compound, symmetry, case, functional, WGP ER (λ = 365 nm) [dB], transmission of the wire grid at 365 nm [%]
monoclinic ScCr₂SbO₈, "Cm, monoclinic", -, "Meep, on r2SCAN+U with the gap of HSE06", 4.1, 86
orthorhombic Mn₂CoB₂, "Cmmm, orthorhombic", -, "Meep, on r2SCAN", 31.9, 66
tetragonal GdFe₂Ge₂, "I4/mmm, tetragonal", -, "Meep, on r2SCAN", 25.2, 66
LaZnGa, P63/mmc, -, "Meep, on r2SCAN", 20.7, 65
orthorhombic TaCuSi, "Pnma, orthorhombic", -, "Meep, on r2SCAN", 32.3, 64
monoclinic PuFeAl, "C2/m, monoclinic", -, "Meep, on r2SCAN", 28.8, 66
V4W5Mo2, C2/m, -, "Meep, on r2SCAN", 40.3, 63
tetragonal NdScGe, "I4/mmm, tetragonal", -, "Meep, on r2SCAN", 22.5, 65
rhombohedral Sr₂IrGa, "R3m, rhombohedral", -, "Meep, on r2SCAN", 13.3, 57
Sr12Co10O27, P1, -, "Meep, on r2SCAN+U with the gap of HSE06", 2.6, 90
orthorhombic Sc₃Co₄P₄, "Immm, orthorhombic", "gap: HSE06, wavelength: 365, period: 100, width: 30, height: 150", "Meep, on PBEsol", 28.8, 65
orthorhombic Pd₃Sn₂As, "Cmc2₁, orthorhombic", -, "Meep, on r2SCAN", 26.2, 67
cubic AgCdSb, "F4̄3m, cubic", -, "Meep, on r2SCAN", 28.4, 70
cubic Ti₆InBi, "Pm3̄, cubic", -, "Meep, on r2SCAN", 27.3, 66
orthorhombic HfCoGe, "Pnma, orthorhombic", -, "Meep, on r2SCAN", 30.6, 65
monoclinic La₂GaSi, "P2₁/m, monoclinic", -, "Meep, on r2SCAN", 26.1, 66
triclinic copper metavanadate, "P1̄, triclinic", -, "Meep, on r2SCAN+U with the gap of HSE06", 0.5, 96
rhombohedral Y₈ZrN₆, "R3̄, rhombohedral", -, "Meep, on r2SCAN", 7.6, 69
tetragonal Pr₂RuIrSi₂, "P4̄m2, tetragonal", -, "Meep, on r2SCAN", 26.1, 65
rhombohedral Mg₃Ga₂Se₆, "R3, rhombohedral", -, "Meep, on r2SCAN+U with the gap of HSE06", 3.3, 90
La4Ni3O10, I4/mmm, -, "Meep, on r2SCAN", 4.0, 82
hexagonal Th₆Sn₂As, "P6̄2m, hexagonal", -, "Meep, on r2SCAN", 25.0, 65
cubic Mn₃CoSi, "P2₁3, cubic", -, "Meep, on r2SCAN", 31.4, 66
cubic Pm₂AgHg, "Fm3̄m, cubic", -, "Meep, on r2SCAN+rVV10", 24.3, 65